Sb2Se2S in Pnma, no. 62 | r2SCAN+rVV10 | shear modulus G 15 GPa | E-modulus 37 GPa
LaCe2YO6 in P3m1, no. 156 | r2SCAN meta-GGA | shear modulus G 38 GPa | E-modulus 104 GPa
CoS2 in P6_3/mmc, no. 194 | r2SCAN meta-GGA | shear modulus G 50 GPa | E-modulus 130 GPa
VMo3N4 in P-6m2 | r2SCAN meta-GGA | shear modulus G 209 GPa | E-modulus 527 GPa
RbPoO3 in Pm-3m | r2SCAN meta-GGA | shear modulus G 84 GPa | E-modulus 207 GPa
MnAu4 in I4/m | r2SCAN meta-GGA | shear modulus G 32 GPa | E-modulus 90 GPa
BOF in Pnma, no. 62 | r2SCAN meta-GGA | shear modulus G 16 GPa | E-modulus 39 GPa
Zr6MnRu3Al2O2 in R-3m | GGA-PBEsol | shear modulus G 88 GPa | E-modulus 228 GPa
Zr2Ge in P6_222, no. 180 | r2SCAN meta-GGA | shear modulus G 89 GPa | E-modulus 216 GPa
LaBiFe2O6 in Pmn2_1, no. 31 | r2SCAN meta-GGA | shear modulus G 69 GPa | E-modulus 179 GPa
Ti4Mn4AlH2 in Cmcm, no. 63 | r2SCAN meta-GGA | shear modulus G 56 GPa | E-modulus 133 GPa
FeInTe2 in Fdd2, no. 43 | r2SCAN+rVV10 | shear modulus G 10 GPa | E-modulus 26 GPa
CrSBr in P-3m1, no. 164 | r2SCAN+rVV10 | shear modulus G 21 GPa | E-modulus 53 GPa
Fe16Ti7O32 in P-4 | r2SCAN+U | shear modulus G 55 GPa | E-modulus 147 GPa
SrFe4O7 in P6_3/m, no. 176 | r2SCAN+U | shear modulus G 52 GPa | E-modulus 138 GPa
KMn2H5 in Cmmm, no. 65 | r2SCAN meta-GGA | shear modulus G 30 GPa | E-modulus 72 GPa
β-Li3VO4 | r2SCAN meta-GGA | shear modulus G 36 GPa | E-modulus 93 GPa
HfMnP in Pnma, no. 62 | r2SCAN meta-GGA | shear modulus G 119 GPa | E-modulus 292 GPa
antiperovskite Lu3InN in Pm-3m | r2SCAN meta-GGA | shear modulus G 79.6 GPa | E-modulus 190 GPa
MnO in P6_3/mmc, no. 194 | r2SCAN+U | shear modulus G 47 GPa | E-modulus 129 GPa; vs observed: MnO (cubic, Fm-3m): Young's modulus 173 GPa (polycrystal, 293 K); MnO (manganosite, Fm-3m): shear modulus 68.1 GPa (298 K)
CdBr2Cl3 in P-1, no. 2 | r2SCAN+rVV10 | shear modulus G 5 GPa | E-modulus 15 GPa
Mg7FeV6O14 in P-1, no. 2 | r2SCAN+U | shear modulus G 118 GPa | E-modulus 289 GPa
Mn4Ir3Ga in Pmmm, no. 47 | r2SCAN meta-GGA | shear modulus G 84 GPa | E-modulus 217 GPa
Ag2Al2Te3S in C2 | r2SCAN+rVV10 | shear modulus G 17 GPa | E-modulus 46 GPa
Cr3Nb2WO12 in I4_1md, no. 109 | r2SCAN+U | shear modulus G 110 GPa | E-modulus 285 GPa
LaCO in C2/m | r2SCAN+rVV10 | shear modulus G 25 GPa | E-modulus 69 GPa
TiAsPSe6 in R3, no. 146 | r2SCAN meta-GGA | shear modulus G 8 GPa | E-modulus 20 GPa
Ti3MnFe4Co4AlSi3 in P4/mmm, no. 123 | r2SCAN meta-GGA | shear modulus G 138 GPa | E-modulus 344 GPa
ordered Sc0.5Ga0.5N in P3m1, no. 156 | r2SCAN meta-GGA | shear modulus G 94 GPa | E-modulus 240 GPa
KMgSb in P4/nmm | r2SCAN+rVV10 | shear modulus G 16 GPa | E-modulus 41 GPa
Sc4C3 in R-3m, no. 166 | r2SCAN meta-GGA | shear modulus G 60 GPa | E-modulus 150 GPa
VSbO3 in Pnma, no. 62 | r2SCAN+U | shear modulus G 72 GPa | E-modulus 187 GPa